1. ZrScHg6 in P-6m2: r2SCAN+D3(BJ) electronic density of states near the Fermi level (within about 0.4 eV) 0.511 states/eV per atom
2. δ′-dititanium nitride: DFT (PBEsol) electronic density of states near the Fermi level (within about 0.4 eV) 0.468 states/eV per atom
3. 1T-platinum ditelluride: r2SCAN+D3(BJ) electronic density of states near the Fermi level (within about 0.4 eV) 0.347 states/eV per atom
4. In2Ga4AsSb5 in Pm: DFT (PBE) electronic density of states near the Fermi level (within about 0.4 eV) 0.072 states/eV per atom